Computed values

Crystal & Space group & System & Method & Theoretical bandgap energy [eV] \\
\hline
SeO2 & Pmc21 & +1.5% biaxial strain in the (100) plane & HSE06+D3 & 5.21 \\